Crystal & Space group & System & Functional & Result & experimental value \\
\hline
intermetallic RuPt$_3$ & Pmmm, No. 47 & same cell size and shape as RuIr$_3$ & BEEF-vdW & density of states within about 0.2 eV of the Fermi level 1.318 states/eV per atom & - \\
intermetallic La$_3$Au & P4/mmm, No. 123 & - & PBEsol & elastic constant C13 29.92 GPa; elastic constant C33 40.55 GPa; elastic constant C44 28.73 GPa; Drude plasma energy (mean over directions) 4.534 eV; Drude plasma energy (in the basal plane) 4.819 eV; Drude plasma energy (along c) 3.901 eV & - \\
AgAuICl & Cm & - & LDA & mean electron effective mass 0.42 m_e & - \\
Sc$_3$GaO (scandium gallium oxide) & Pm$\bar{3}$m, No. 221 & - & MACE-MPA-0 (machine-learned potential) & shear modulus (Hill average) 64.15 GPa; Young's modulus (Hill average) 160.0 GPa; elastic constant C11 183.9 GPa; elastic constant C12 66.04 GPa; elastic constant C44 67.90 GPa; Poisson's ratio (Hill average) 0.247 & - \\
intermetallic Nb$_8$Tl & Fmmm, No. 69 & same cell size and shape as Nb$_8$Al & rev-vdW-DF2 & density of states within about 0.2 eV of the Fermi level 0.884 states/eV per atom & - \\
Sc$_2$Se$_2$Te & Immm, No. 71 & (100) plane strained biaxially by +0.5% & PBEsol & energy relative to the unstrained cell 0.307 meV/atom; mean in-plane stress, positive in tension 0.547 GPa & - \\
Hf$_2$AlB$_6$ (hafnium aluminum boride) & P6/mmm, No. 191 & - & MACE-MPA-0 (machine-learned potential) & formation energy -0.61 eV/atom & - \\
WPt2Cu & P4/mmm & -1.5% biaxial strain in the (100) plane & EAM (force field) & volume 14.5 Å³/atom & - \\
Zn$_3$In$_2$O$_6$ (zinc indium oxide) & R3m, No. 160 & (0001) plane strained biaxially by +1.5% & r2SCAN & computed smallest direct gap 1.074 eV & unstrained Zn3In2O6 (lamellar, wurtzite-type ZnO slabs interspersed with InO3 lamella, R-3m): band gap = 2.6 eV \\
Li2SiF6 & P-31m & on the lattice of Li2TiF6 & r2SCAN & mean electronic relative permittivity 1.940; long-wavelength refractive index (mean over directions) 1.393; birefringence (extraordinary less ordinary index) 0.005 & - \\
Ga$_2$AlBSb$_4$ & P3m1, No. 156 & - & HSE06 & formation energy 0.04 eV/atom & - \\
ordered Hf$_{0.5}$Ti$_{2.5}$MoGa$_2$ & C2/m, No. 12 & - & r2SCAN & density of states within about 0.4 eV of the Fermi level 0.523 states/eV per atom; highest zone-centre vibration of the computed cell 306.2 cm⁻¹; energy of mixing from Ti3MoGa2 and Hf3MoGa2 in the Cmmm structure 31.90 meV/atom & - \\
Na2Cs2OIBr & I4mm & - & r2SCAN & lowest optical phonon at the zone centre (negative if imaginary) 32.64 cm⁻¹; mean electronic relative permittivity 3.031; long-wavelength refractive index (mean over directions) 1.741; birefringence (extraordinary less ordinary index) 0.089 & - \\
TiNbC$_2$ (titanium niobium carbide) & P$\bar{6}$m2, No. 187 & - & PBEsol & lowest optical phonon at the zone centre (negative if imaginary) 282.9 cm⁻¹; resistivity from phonons at 300 K (in the basal plane) 37.83 μΩ cm; resistivity from phonons at 300 K (along c) 7.093 μΩ cm; electron-phonon coupling constant λ 0.493; electrons' mean free path at 300 K 8.866 nm & - \\
Ti$_3$S$_4$Se$_2$ & Cm, No. 8 & - & r2SCAN+rVV10 & density of states within about 0.2 eV of the Fermi level 0.137 states/eV per atom & - \\
Hg$_3$In$_3$As$_2$PSe$_3$ & Cm, No. 8 & (010) plane strained biaxially by +3% & PBEsol & lowest optical phonon at the zone centre (negative if imaginary) 29.92 cm⁻¹ & - \\